DFT results

- aqueous WO2(OH)-OWO2OH + F⁻ reaction (W–O cleavage, WO3 cluster model), 1 supplementary explicit water, [etchant] 1 mol/L, the new group coordinating to the metal as the first step: PBE0-D3(BJ)/SMD//B3LYP-D4 (remark: this method missed its lab check; the change with temperature is unreliable; rough, as its top isn't a saddle; the metal has fewer neighbors than in many solids, so may react far more easily than its film; the metal may hold too few waters; with so few waters the barrier may be far off; ωB97M-V's barriers on metals are below measured ones; forms with a further bridge, which can be much lower, were left out) log10 of the pseudo-first-order Eyring rate constant per bond in s⁻¹ at 80 °C and 1 mol/L etchant 7.7